3C-carborundum, N in an interstitial position, charge-neutral, 1 unpaired spin by PBEsol (partly with r2SCAN force constants) + T-matrix and Boltzmann transport (remark: the same calculation in r2SCAN missed its lab check; leaves out scattering by the defect's spin or reorientation; may not be converged in the phonon mesh; from a small supercell, whose images affect the defect strongly; rough, as its distortion may be an artifact of one k-point) -> defect concentration giving ΔκL/κL,0 = −10% at 300 K 2.5e+18 cm⁻³, defect concentration giving ΔκL/κL,0 = −50% at 300 K 5.5e+19 cm⁻³